Computed values

At the r²SCAN level, an O atom (bonded to 2 In, 1 Ga and 1 Zn; 2.50 Å from the defect) at an O vacancy holding one H (charge -1; as H on metal; the missing O was bonded to 2 In, 1 Ga and 1 Zn; nearest metals In at 2.1 Å, Ga at 2.1 Å, Zn at 2.2 Å, In at 2.3 Å and Zn at 3.3 Å) in a-InGaZnO4 (remark: not checked against measurements; a learned potential made the glass; it may ionize in a larger cell; metals trap two of the electrons, and in HSE06 such forms are almost never as stable as charge +1; without the cell's charged background, about 0.2 eV higher per unit of positive charge; with the core hole its sign may differ) shows an O 1s XPS binding energy shift (initial-state approximation) referenced to the mean of all O sites in the defect-free film of 0.19 eV and an initial-state O 1s core-level binding energy shift relative to the same atom in the defect-free structure of -0.15 eV.